Computed values

4H-SiC, substitutional beryllium impurity at the silicon site paired with the oxygen interstitial, 4H polytype, charge -1, spin 1/2, on the quasi-cubic site of Si, about Cs symmetry, nucleus: C with 4 Si at 1.85 to 1.90 Å, 2.82 Å from the atom with the most spin, mean of 2 alike by r2SCAN on HSE06 geometries → net spin on the atom (in its Voronoi cell) 0.021 electrons
amorphous In-Ga-Zn oxide (In:Ga:Zn = 1:4:1), O atom (bonded to 2 Ga and 1 Zn; 3.05 Å from the defect) at an O vacancy (charge +2; the missing O was bonded to 3 Ga; nearest metals Ga at 2.3 Å, Ga at 2.3 Å, Ga at 2.9 Å, Zn at 3.0 Å and Ga at 3.0 Å) by r2SCAN meta-GGA (remark: not checked against measurements; a learned potential made the glass; includes a lasting rearrangement of the glass; without the cell's charged background, about 0.2 eV higher per unit of positive charge; with the core hole its sign may differ) → initial-state O 1s binding-energy shift (relative to its element's mean in the defect-free film) 0.21 eV, initial-state O 1s binding-energy shift (relative to the same atom without the defect) -0.09 eV